Computed values

a film of SrGd2O4(100) [Pnma] on BiPO4(0001) [P3121] was studied in r2SCAN+rVV10 with HSE06 band edges (remark: 4f levels left out), where its electron barrier from BiPO4 into SrGd2O4 equals 0.96 eV.
Within r2SCAN+rVV10 with HSE06 band edges, a film of MoO3(100) [Pnma] on Bi2SiO5(100) [Cmc21] (remark: this method missed its lab check) is found to have an electron barrier from Bi2SiO5 into MoO3 of -2.18 eV.
a film of La2O3(0001) [P-3m1] on Bi2Te2S(0001) [R-3m] was studied in r2SCAN+rVV10 with HSE06 band edges (remark: this method missed its lab check), where its electron barrier from Bi2Te2S into La2O3 equals 3.60 eV.
Within r2SCAN+rVV10 with HSE06 band edges, a film of CoSb3(110) [Im-3] on CdZnTe2(100) [P-4m2] [zincblende (110)] (remark: this method missed its lab check) is found to have an electron barrier from CdZnTe2 into CoSb3 of 0.00 eV.
a film of CuAlSe2(110) [I-42d] on Si(110) [Fd-3m] was studied in r2SCAN+rVV10 with HSE06 band edges (remark: not checked against measurements), where its electron barrier from Si into CuAlSe2 equals 0.46 eV.
P-3m1 SnSe2(0001) on Fm-3m PbTe(100) was studied in r2SCAN+rVV10 with HSE06 band edges (remark: this method missed its lab check), where its electron barrier from PbTe into SnSe2 equals -0.11 eV.
Within r2SCAN+rVV10 with HSE06 band edges, a film of Bi2Se3O10(100) [C2/c] on BiF3(101) [Pnma] (remark: this method missed its lab check) is found to have an electron barrier from BiF3 into Bi2Se3O10 of -0.54 eV.
a film of PbS(100) [Fm-3m] on SiS2(010) [Ibam] was studied in r2SCAN+rVV10 with HSE06 band edges (remark: this method missed its lab check), where its electron barrier from SiS2 into PbS equals -0.95 eV.
a film of MgSe2(100) [Pa-3] on PbTe(100) [Fm-3m] was studied in r2SCAN+rVV10 with HSE06 band edges (remark: this method missed its lab check), where its electron barrier from PbTe into MgSe2 equals 1.52 eV.
Within r2SCAN+rVV10 with HSE06 band edges, a film of LaScO3(001) [Pnma] on PbS(110) [Fm-3m] (remark: this method missed its lab check) is found to have an electron barrier from PbS into LaScO3 of 3.26 eV.
a film of GaAs(111)B [F-43m] on AlP(111)A [F-43m], coincidence cell 3 was studied in r2SCAN+rVV10 with HSE06 band edges (remark: not checked against measurements), where its electron barrier from AlP into GaAs equals 0.27 eV.
a film of TlBiS2(10-14) [R-3m] on BaZrO3(100) [Pm-3m] was studied in r2SCAN+rVV10 with HSE06 band edges (remark: this method missed its lab check), where its electron barrier from BaZrO3 into TlBiS2 equals -2.24 eV.
a film of SrMg2N2(0001) [P-3m1] on PbS(100) [Fm-3m] was studied in r2SCAN+rVV10 with HSE06 band edges (remark: this method missed its lab check), where its electron barrier from PbS into SrMg2N2 equals 2.56 eV.
a film of ZnSiAs2(101) [I-42d] on AgGaS2(101) [I-42d] was studied in HSE06 (remark: this method missed its lab check), where its electron barrier from AgGaS2 into ZnSiAs2 equals 0.13 eV.
a film of PbS(100) [Fm-3m] on SrTe(100) [Fm-3m] was studied in r2SCAN+rVV10 with HSE06 band edges (remark: this method missed its lab check), where its electron barrier from SrTe into PbS equals -1.45 eV.
Within r2SCAN+rVV10 with HSE06 band edges, P21/m Bi2In4S9(001) on F-43m GaSb(110) (remark: this method missed its lab check) is found to have an electron barrier from GaSb into Bi2In4S9 of -0.40 eV.
a film of CaCl2(100) [Pnnm] on CsPbF3(100) [Pm-3m] was studied in r2SCAN+rVV10 with HSE06 band edges (remark: this method missed its lab check), where its electron barrier from CsPbF3 into CaCl2 equals -0.38 eV.
C2/c Nb2O5(100) on I4/mmm Bi2O2Te(112) was studied in r2SCAN+rVV10 with HSE06 band edges (remark: this method missed its lab check), where its electron barrier from Bi2O2Te into Nb2O5 equals 0.41 eV.
Within r2SCAN+rVV10 with HSE06 band edges, a film of BiInO3(010) [Pna21] on As2Se3(010) [P21/c] is found to have an electron barrier from As2Se3 into BiInO3 of 0.27 eV.
R-3m NaYS2(10-14) on Fm-3m PbF2(110) was studied in r2SCAN+rVV10 with HSE06 band edges (remark: this method missed its lab check), where its electron barrier from PbF2 into NaYS2 equals 0.14 eV.
Within r2SCAN+rVV10 with HSE06 band edges, a film of BiOF(001) [P4/nmm] on GeTe(100) [Fm-3m] (remark: this method missed its lab check) is found to have an electron barrier from GeTe into BiOF of 0.62 eV.
Within r2SCAN+rVV10 with HSE06 band edges, Pbcn BiVO4(010) on Pnna GeAsSe(001) (remark: this method missed its lab check) is found to have an electron barrier from GeAsSe into BiVO4 of -0.50 eV.
Cmc21 Bi2SiO5(110) on Pnma GdScO3(100) was studied in r2SCAN+rVV10 with HSE06 band edges (remark: 4f levels left out; this method missed its lab check), where its electron barrier from GdScO3 into Bi2SiO5 equals -2.33 eV.
Within r2SCAN+rVV10 with HSE06 band edges, a film of PbSe(110) [Fm-3m] on Ba3SiO5(112) [I4/mcm] (remark: this method missed its lab check) is found to have an electron barrier from Ba3SiO5 into PbSe of -4.57 eV.